Computed values

1. Gd3InO6 (Cmc21): r2SCAN meta-GGA principal component of the electric field gradient at the indium site -12.3 ×10²¹ V/m², η of the EFG at In 0.19, In quadrupolar coupling magnitude 230 MHz, frequency of the uppermost In NQR line 38.3 MHz
2. AgCrSe2 (P-3m1): r2SCAN meta-GGA principal component of the electric field gradient at the silver site -2.56 ×10²¹ V/m², η of the EFG at Ag 0.00, principal component of the electric field gradient at the chromium site 0.98 ×10²¹ V/m², η of the EFG at Cr 0.00, Cr quadrupolar coupling magnitude 3.55 MHz, frequency of the uppermost Cr NQR line 1.77 MHz
3. Sr3CaAl8 (R3m): r2SCAN meta-GGA principal component of the electric field gradient at the calcium site 0.05 ×10²¹ V/m², η of the EFG at Ca 0.00, Ca quadrupolar coupling magnitude 0.048 MHz, frequency of the uppermost Ca NQR line 0.010 MHz
4. CsFeScF6 (C2): r2SCAN+U principal component of the electric field gradient at the cesium site -7.27 ×10²¹ V/m², η of the EFG at Cs 0.18, Cs quadrupolar coupling magnitude 0.603 MHz, frequency of the uppermost Cs NQR line 0.129 MHz, principal component of the electric field gradient at the iron site 19.8 ×10²¹ V/m², η of the EFG at Fe 0.13
5. CoRhIr2 (I4/mmm): r2SCAN meta-GGA principal component of the electric field gradient at the cobalt site 4.34 ×10²¹ V/m², η of the EFG at Co 0.00, Co quadrupolar coupling magnitude 44.1 MHz, frequency of the uppermost Co NQR line 9.44 MHz, principal component of the electric field gradient at the rhodium site -1.14 ×10²¹ V/m², η of the EFG at Rh 0.00
6. Rb2CeCuCl8 (P-1): r2SCAN+U+rVV10 principal component of the electric field gradient at the rubidium site -2.02 ×10²¹ V/m², η of the EFG at Rb 0.92, Rb quadrupolar coupling magnitude 6.51 MHz, frequency of the uppermost Rb NQR line 3.69 MHz, principal component of the electric field gradient at the copper site -12.2 ×10²¹ V/m², η of the EFG at Cu 0.08
7. Sr2Cu3Al6 (P-62m): r2SCAN meta-GGA principal component of the electric field gradient at the strontium site -0.37 ×10²¹ V/m², η of the EFG at Sr 0.00, Sr quadrupolar coupling magnitude 2.71 MHz, frequency of the uppermost Sr NQR line 0.452 MHz, principal component of the electric field gradient at the copper site -1.25 ×10²¹ V/m², η of the EFG at Cu 0.76
8. alpha-RuP4: r2SCAN meta-GGA principal component of the electric field gradient at the ruthenium site 11.9 ×10²¹ V/m², η of the EFG at Ru 0.68, Ru quadrupolar coupling magnitude 133 MHz, frequency of the uppermost Ru NQR line 37.0 MHz